DFT results

Formula & Space group & System & Theory & Remark & ZPL position for electron capture by a center of charge 0 [eV] & Franck–Condon relaxation energy on electron trapping by the 0 charge state [eV] & Mean energy of the phonons coupled to electron capture by a center of charge 0 [meV] & Lower-bound Huang-Rhys factor for capture of an electron by the defect with charge 0 & Classical barrier for nonradiative electron capture in the 0 charge state [eV] & PL peak position for radiative electron capture by the 0 charge state [eV] \\
\hline
ZrSiO4 & I41/amd & Gd on Zr's site & r²SCAN with HSE06 band edges & further charges may be stable & 5.64 & 1.02 & 75 & 13.7 & 5.21 & 4.62 \\